{"compound": "boron nitride", "space_group": "No. 42", "method": "DFT-LDA", "energy relative to the P63/mmc structure [meV/atom]": 0.15}
{"compound": "HfN", "space_group": "F-43m", "method": "PET-MAD-S 1.6 (machine-learned potential)", "energy relative to the P63/mmc structure [meV/atom]": 247.3}
{"compound": "CuSe", "space_group": "P63mc", "method": "r2SCAN+D4", "remark": "doubtful: it includes the strain energy of another functional's geometry", "energy relative to the P63/mmc structure [meV/atom]": 13.65}
{"compound": "alpha-cristobalite SiO2", "space_group": "P41212", "method": "DFT (PBE)", "energy relative to the P63/mmc structure [meV/atom]": -8.98}